Within r²SCAN with HSE06 band edges, Be(Si) in alpha-trisilicon tetranitride (Wyckoff 6c, x = 0.09, y = 0.83, z = 0.29, in the chemical potential limit that most favors the defect) (remark: further charges may be stable) is found to have a formation energy (E_F = E_g/2) of 1.10 eV. Se(O) in IGZO (ZnInGaO₄) (R3m, rhombohedral) (Wyckoff 3a (0, 0, 0.36), at the chemical potential limit that most favors the defect) was studied in r²SCAN with HSE06 band edges (remark: further charges may be stable), where its formation energy (E_F = E_g/2) equals 2.10 eV. Si on Ge's site in Ge2SiO6 (C2/c) (in the growth that favours it most) was studied in r²SCAN with HSE06 band edges (remark: Its formation energy is below zero at every Fermi level, so either the crystal takes up this defect in bulk, or a competing phase that would limit it isn't listed), where its formation energy (E_F = E_g/2) equals -0.37 eV. Within r²SCAN with HSE06 band edges, V(O) in potassium monouranate (K₂UO₄) (I4/mmm, tetragonal) (crystallographic site 4e at (0, 0, 0.15), synthesis conditions most favoring the defect) (remark: further charges may be stable) is found to have a formation energy (E_F = E_g/2) of 0.42 eV. Zn on Cu's site in AgCu2PSe4 (I-42m) (in the growth that favours it most) was studied in r²SCAN with HSE06 band edges (remark: further charges may be stable), where its formation energy (E_F = E_g/2) equals 0.84 eV. Within r²SCAN with HSE06 band edges, Ti(Sn) in TiSn₇O₁₆ (Immm, orthorhombic) (most favourable growth environment for this defect, position 4i, (x, y, z) = (0, 0, 0.25)) is found to have a formation energy (E_F = E_g/2) of 0.20 eV. Ti on Al's site in Al2Se3 (Cc) (site 4a at 0 0.07 0, in the growth that favours it most) was studied in r²SCAN with HSE06 band edges, where its formation energy (E_F = E_g/2) equals 0.75 eV. Hᵢ in Rb₅LiO₂Te (P4/mmm, tetragonal) (optimal growth conditions for forming the defect) was studied in r²SCAN+rVV10 with HSE06 band edges, where its formation energy (E_F = E_g/2) equals 0.06 eV. F(S) in NaCl-type barium monosulfide (optimal growth conditions for forming the defect) was studied in r²SCAN+rVV10 with HSE06 band edges, where its formation energy (E_F = E_g/2) equals -0.69 eV. Within r²SCAN with HSE06 band edges, F(O) in Sr₄Bi₂O₉ (P2₁/c, monoclinic) (position 4e, fractional coordinates 0.09, 0.21, 0.55, with the crystal's decomposition phases as atomic reservoirs) is found to have a formation energy (E_F = E_g/2) of -0.20 eV. Within r²SCAN with HSE06 band edges, Fe(Y) in diyttrium trisulfide (Y₂S₃) (Pnma, orthorhombic) (Wyckoff 4c, x = 0.01, y = 0.25, z = 0.19, in the chemical potential limit that most favors the defect) is found to have a formation energy (E_F = E_g/2) of 1.58 eV. Mg on Cu's site in KCuS (Pnma) (in the growth that favours it most) was studied in r²SCAN+rVV10 with HSE06 band edges, where its formation energy (E_F = E_g/2) equals 2.52 eV.